Calculations on the gas-phase reaction AuMe3(NH3) → AuMe3 + NH3 with PBE0-D3(BJ) yield a Au-N distance to the leaving ligand in the reactant of 2.175 Å, a total Wiberg-Mayer bond order to the leaving ligand of 0.25, a relaxed force constant of the bond that breaks of 130 N/m, a Bader charge on the leaving ligand in the reactant of 0.20 e and an electronic dissociation energy to unrelaxed fragments of 130 kJ/mol.